HSE06 run on Si₉C₇ in P3m1, No. 156, 8 GPa finished: computed band gap = 0.00 eV
SCAN run on Sr₂B₂SiO₇ in P-42₁m, No. 113 (remark: doubtful) finished: hole mass (harmonic mean over directions) = 5.059 m_e
LDA run on K₃Na₂AuO₂Te in P-4m2, No. 115, under biaxial strain of -2% in the (001) plane finished: mean electron effective mass = 1.06 electron masses
r2SCAN run on Fe3Ni2 in P4/mmm, +1.6% uniaxial strain along [100], other dimensions held finished: computed band gap = 0.00 eV